hydroxyl-terminated α-Al₂O₃(0001) (15.3 μ-OH/nm²), band of the antisymmetric Al-O stretch of O bonded to two Al and Hf (mixed with the skeletal bend at Hf bonded to Cl and three O; 3 modes per cell) at the reacting site after the step O-H* + (O)2HfCl2* → (O)3HfCl* + HCl (earlier: HfCl4 binds at O-H and loses Cl as HCl, then the grafted group loses Cl as HCl to another O-H), cell area 1.4 nm² / DFT (PBEsol) (remark: not checked against measurements; the product may have lower forms; less sure, as it couples to atoms that were held; rough, from few k-points) / total in-plane IR intensity per cell (both components added) 710 km/mol
wurtzite GaN in P63mc, Mn on Ga's site next to Si on Ga's site, charge +1, spin 2, about Cs symmetry, nucleus: Ga with 4 N at 1.93 to 1.95 Å, 3.23 Å from the atom with the most spin, mean of 2 alike / hybrid DFT (HSE06) (remark: the isotropic part lacks core polarization) / isotropic hf interaction constant a of ⁶⁹Ga 14.2 MHz / b(⁶⁹Ga) (axial hf term, A∥ = a + 2b) 1.03 MHz
amorphous Ga2O3, O atom (bonded to 3 Ga; 2.64 Å from the defect) at interstitial H (charge -1; as H on metal; nearest metals Ga at 1.6 Å, Ga at 2.0 Å, Ga at 3.1 Å, Ga at 3.6 Å and Ga at 3.6 Å) / DFT (r2SCAN) (remark: not checked against measurements; a learned potential made the glass; usually not the lowest form at this charge; without the cell's charged background, about 0.2 eV higher per unit of positive charge; with the core hole its sign may differ) / O 1s binding energy shift in the initial-state approximation, relative to the O mean in the pristine film -0.66 eV / O 1s binding energy shift in the initial-state approximation, relative to the same atom without the defect -0.12 eV
the gas-phase dissociative electron attachment e⁻ + Mg(OiPr)2 → Mg(OiPr) + OiPr⁻ / r2SCAN-D4//ωB97X-D3(BJ) (remark: not checked against measurements) / thermochemical onset at 0 K 2.15 eV
CH₃CHI on acac-precovered Rh(111) (1.9 acac/nm²), 1.57 nm² cell, acac: acetylacetonate / RPBE//rev-vdW-DF2 (remark: the same calculation in rev-vdW-DF2 missed its lab check on clean surfaces) / E_f [CH₄(g)/HI(g)/H₂(g) reference] 2.29 eV
unpassivated clean AlSb(110) surface, reaction H2S(g) → SH* + H* (dissociative adsorption; SH goes to the Al atom and H to the Sb atom) at two bonded surface atoms (bare Al and bare Sb), 1.61 nm² surface cell / transition-state theory on HSE06-D3(BJ)//r2SCAN+rVV10 (remark: r2SCAN+rVV10 missed its lab check on barriers) / log10(rate/s⁻¹) per free site from the gas at 1 Torr, 400 °C 3.5 / log10(rate/s⁻¹) per free site from the gas at 1 Torr, 550 °C 3.3 / log10(rate/s⁻¹) per free site from the gas at 1 Torr, 700 °C 3.3 / lg(k/s⁻¹), adsorbed state → TS, at 400 °C 6.4 / lg(k/s⁻¹), adsorbed state → TS, at 550 °C 7.7 / lg(k/s⁻¹), adsorbed state → TS, at 700 °C 8.5
gaseous BCl(NH2)2, name: diaminochloroborane / binary-encounter-Bethe (BEB) theory on G0W0 levels//ωB97X-D3(BJ) (remark: not checked against measurements) / total electron ionization cross section at 70 eV 10.8 Å² / total electron ionization cross section at 100 eV 10.5 Å² / total electron ionization cross section at 200 eV 8.27 Å² / total electron ionization cross section at 500 eV 4.84 Å² / total electron ionization cross section at 1000 eV 2.93 Å²
SiO₂ in P4₂/mnm, decohesion between adjacent (001) planes, rutile phase, mixed Si/O termination on both faces, cut through a 1.33 Å interlayer gap / PBEsol on rescaled r2SCAN geometries (remark: not checked against measurements; may depend on the slab's thickness) / relaxed work of separation W_sep in the 1×1 surface cell (both surfaces combined) 5.75 J/m²
amorphous SnO2, reaction Sn-O + NH3 → Sn-NH2 + H-O of one molecule with one Sn-O bond, at one 2.05 Å bond picked for a low transition state, with the attacked Sn bonded to 5 O, and the leaving O to 3 Sn at angles of 106° and 126° to the bond / PBE0-D3(BJ) on r2SCAN+rVV10 geometries (remark: a learned potential made the glass) / calculated electronic gap of the cell at k = 0 before the gas molecule enters 3.08 eV / calculated zone-center band gap of the supercell with the intact molecule next to the reaction site 3.19 eV
Si₂CN₄ in Aea2, zirconium substituting for silicon (ZrSi) / DFT (r2SCAN) / Bader charge of the Zr atom in charge state 0 2.43 e / Bader charge of the Zr atom in charge state -2 2.34 e / Bader charge of the Zr atom in charge state -3 2.11 e
gaseous Au(PCl3)Cl, from the crystal with space group P21/c, 4 formula units per primitive cell / rev-vdW-DF2 / permanent dipole moment 4.97 D / lowest harmonic vibrational wavenumber 55 1/cm / average length of the Au–Cl bonds 2.245 angstrom / average length of the Au–P bonds 2.194 angstrom
SiH₃N(CH₃)₂(a) → SiH₂N(CH₃)₂(a) + H(a) on Si-terminated t-MoSi₂(112) predosed to a coverage of 19.4 Mo atoms/nm², surface cell area 1.24 nm² / harmonic transition-state theory on r2SCAN+rVV10//rev-vdW-DF2 (remark: the same calculation in rev-vdW-DF2 missed its lab check on clean surfaces' barriers; the surface itself rearranges; the layer rearranges into a lower form than its reference; an adsorbed state may be short-lived; it may split as it lands; the barrier may be far too high, as the top wasn't joined to the reactant; no saddle, as the path falls straight to the products; may be too fast, as any rise to the separated fragments isn't counted; further bonds break past the saddle) / log10(kf/s⁻¹) at 200 °C 9.8 / log10(kf/s⁻¹) at 300 °C 10.4 / log10(kf/s⁻¹) at 400 °C 10.8